Computed values

Task: estimate the ωB97M-V//r2SCAN+rVV10 result for CF4 adsorbed on amorphous Al2O3 with 7.2 F per nm² (coverage 0.90 per nm², intact) (remark: not checked against measurements; one small patch, and a learned potential made the glass; the surface is metastable, as it has a lower form).
Answer: adsorption energy (negative if bound) -0.39 eV

Q: What does HSE06-D3//r2SCAN+rVV10 give for adsorbed H2O2 on 4H-SiC(0001):OH with every surface Si site bearing one OH (adsorbed without dissociation, 1.02/nm²) (remark: not checked against measurements; an idealized termination)?
A: The adsorption energy (negative if bound) is -0.50 eV.

Task: estimate the optB88-vdW//rev-vdW-DF2 result for CH2NH_ads on ruthenium (0001) (remark: the same calculation in rev-vdW-DF2 missed its lab check).
Answer: adsorption energy (negative if bound) -1.87 eV and formation energy (against CH4(g), NH3(g) and H2(g)) 0.48 eV

Task: estimate the RPBE-D3//r2SCAN+rVV10 result for EtOH adsorbed on Si(100)-(2×1), with one Cl on each dimer atom (adsorbed without dissociation, 0.85/nm²) (remark: not checked against measurements).
Answer: adsorption energy (negative if bound) -0.21 eV

Task: estimate the r2SCAN+rVV10//rev-vdW-DF2 result for surface-bound Si2Cl6 on IrSi (011) in the b < a < c axis setting, Si-terminated (remark: the same calculation in rev-vdW-DF2 missed its lab check).
Answer: adsorption energy (negative if bound) -0.66 eV and formation energy (against HCl(g), SiH4(g) and H2(g)) -5.58 eV

Task: estimate the r2SCAN+rVV10//rev-vdW-DF2 result for F adatom on the Rh(111) surface with an initial AlF areal density of 9.9 nm⁻² (cell cross-section 1.01 nm^2) (remark: the same calculation in rev-vdW-DF2 missed its lab check on clean surfaces; the layer rearranges into a higher form than its reference, and a lower one may exist; the slab's lower magnetic state isn't used).
Answer: adsorption energy (negative if bound) -2.11 eV and change in adsorption energy from the clean surface (positive if weaker) 1.63 eV

Q: What does optB88-vdW//rev-vdW-DF2 give for atomic F adsorbed on Mo(110) precovered with 7.1 F per nm² (1.12 nm² cell) (remark: the same calculation in rev-vdW-DF2 missed its lab check on clean surfaces; the layer rearranges into a higher form than its reference, and a lower one may exist)?
A: The adsorption energy (negative if bound) is -4.86 eV and the change in adsorption energy from the clean surface (positive if weaker) is 0.32 eV.

Task: estimate the RPBE//rev-vdW-DF2 result for CHCNH2_ads on cobalt (0001) (remark: the same calculation in rev-vdW-DF2 missed its lab check).
Answer: adsorption energy (negative if bound) -2.11 eV and formation energy (against CH4(g), NH3(g) and H2(g)) 3.15 eV